{"formula": "MgNSe₃", "case": "neutral Se on the Mg site in a sheet, 30 atoms per supercell", "xc": "DFT (LDA)", "remark": "doubtful", "work function [eV]": 5.20}
{"formula": "ordered Ga₀.₈Al₀.₂P (100)", "sg": "Imm2, no. 44", "case": "slab thickness = 7.8 Å", "xc": "DFT-PBE", "surface formation energy [J m⁻²]": 0.78}